Calculated properties

Task: estimate the PBEsol result for Sr₂PtAl₂Ga (P6̄m2, #187).
Answer: E_form -0.6 eV per atom

Task: estimate the OFR2 result for Ti₄AuAg (Cmmm, #65).
Answer: E_form -0.2 eV per atom

Q: What does RPA@r2SCAN give for Hf₂AlSiGe (Imm2, #44)?
A: The E_form is -0.5 eV per atom.

Task: estimate the r2SCAN+rVV10 result for In₂Ga₂As₃Sb (Cmm2, #35) (remark: doubtful: it includes the strain energy of another functional's geometry).
Answer: E_form -0.3 eV per atom

Q: What does SevenNet-l3i5 (machine-learned potential) give for ScIr₂Pb (Fm3̄m, #225)?
A: The E_form is -0.3 eV per atom.

Measurements on HfB2 (P6/mmm) find a formation enthalpy of -80 kcal/mol (298 K).
Task: estimate the r2SCAN result for hexagonal hafnium diboride.
Answer: E_form -1.1 eV per atom

Q: What does BEEF-vdW give for Y₂Lu₂O (P4/mmm, #123)?
A: The E_form is -1.1 eV per atom.

Q: What does PBEsol give for NiPd₂O₄ (Cmmm, #65)?
A: The E_form is -0.4 eV per atom.

Q: What does r2SCAN give for Hf4Ru (I4/m)?
A: The E_form is -0.3 eV per atom.

Q: What does PBEsol give for Ga₄S₄TeSe (Imm2, #44)?
A: The E_form is -0.6 eV per atom.

When InS (Pnnm) is measured, the formation enthalpy is -138.1 kJ/mol, or -0.7157 eV/atom (298.15 K).
Task: estimate the rev-vdW-DF2 result for indium(II) sulfide (R3̄m, #166).
Answer: E_form -0.6 eV per atom

Q: What does r2SCAN give for LaIrZn (P-6m2)?
A: The E_form is -0.6 eV per atom.

Task: estimate the PET-OMat-S (machine-learned potential) result for Si₃GeSn₂ (I4̄m2, #119).
Answer: E_form 0.1 eV per atom

Q: What does PBEsol give for CdZn₂In₂O₆ (R3m, #160)?
A: The E_form is -1.4 eV per atom.

Q: What does LDA give for TaCo₅ (Cmmm, #65) (remark: doubtful: it includes the strain energy of another functional's geometry)?
A: The E_form is -0.1 eV per atom.

Task: estimate the optPBE-vdW result for Si₆C₄SnGe (Cm, #8).
Answer: E_form 0.5 eV per atom